Simulation summary

H(ads) on Rh(111) predosed with H to 10.2 atoms per nm², 1.57 nm² cell
functional: rev-vdW-DF2
shortest H–Rh bond length between adsorbate and surface: 1.83 Å

SiO₂ on a Si(001) substrate (model #3), Si dangling bond (backed by three Si, a centre of the Pb family) with added SH near the interface, 0.9 Å into the Si from interface 1
functional: HISS
remark: one site in one model; shallow levels aren't counted; a lower structure may be missing
thermodynamically stable charge state across the entire band gap of Si: 0.00 e

the reaction 21 NiSi(s) + NiCp2(g) → 11 Ni2Si(s) + 10 SiC(s) + 5 H2(g)
functional: optB88-vdW//rev-vdW-DF2
remark: this method missed its lab check, putting depositions too far uphill
ΔE_elec of reaction: -5.91 eV
ΔrG at 200 °C, pi = 1 bar for every gas: -8.59 eV
ΔrG at 300 °C, pi = 1 bar for every gas: -8.95 eV
ΔrG at 400 °C, pi = 1 bar for every gas: -9.29 eV

nickel monoaluminide in Pm3̄m, iron atom occupying a nickel lattice site (Fe_{Ni})
functional: PBEsol on r²SCAN geometries
remark: not checked against measurements
solution energy of Fe relative to bulk Fe and bulk Ni: 0.65 eV

amorphous SiO2 with 4.1 OH per nm², MoO2Cl2 adsorbed on a full inhibitor layer of pinacolborane (bound by HBpin + H* → BC6H12O2* + H2; 2.8 per nm²), 1.45 nm² cell
functional: optB88-vdW//r²SCAN+rVV10
remark: not checked against measurements; one patch of a glass that a learned potential made; the reference layer relaxed to a lower form; the slab has a lower form
molecular adsorption energy (negative if bound): -0.60 eV

monoclinic (P21/c) ZrO2 with Sr on 3.12% of the cation sites and compensating vacancies on 1.56% of the O sites, clamped to the polar phase's (001) plane at 0% biaxial strain, in its own lowest orientation, one quasi-random Zr31SrO63 cell
functional: r²SCAN+rVV10
average Bader charge per Sr atom: 1.59 e
average Bader charge per Zr atom: 2.68 e
average Bader charge per O atom: -1.34 e

N vacancy with added 2 F near the interface of Al2O3 on GaN(0001), 1.5 Å into the GaN from interface 1, the Ga face, (0001), of GaN against Al2O3
functional: HISS
remark: one site in one model; not checked against measurements
binding energy (positive if bound) relative to 2 free F atoms (Fermi level at the CBM of GaN): 8.29 eV

amorphous In-Ga-Zn-O (In:Ga:Zn = 2:2:1), O atom (bonded to 1 In, 2 Ga and 1 Zn at 1.92 to 2.26 Å), defect-free, quenched sample 2
functional: r2SCAN
remark: such values missed their lab check; a learned potential made the glass
C_Q(¹⁷O): -2.53 MHz
ηQ: 0.50